Computed values

According to PET-OMAD-S (machine-learned potential), Sn2GeC in P-4m2, No. 115 has a SnC–SnGe mixing energy (F-43m endmembers as reference) of 194.1 meV per atom.